DFT results

crystal & space group & system & functional & S (600 K, doping 1e+18 cm⁻³) [μV/K] & S (600 K, doping 1e+19 cm⁻³) [μV/K] & S (600 K, doping 1e+20 cm⁻³) [μV/K] & S (600 K, doping 1e+21 cm⁻³) [μV/K] \\
\hline
Zn$_3$InAlSe$_6$ (zinc indium aluminum selenide) & R3 & p-type carriers & r2SCAN + SOC & 603 & 406 & 221 & 90 \\
layered perovskite K$_2$La$_2$Ti$_3$O$_{10}$ & - & p-type carriers & r2SCAN + SOC & 816 & 618 & 420 & 220 \\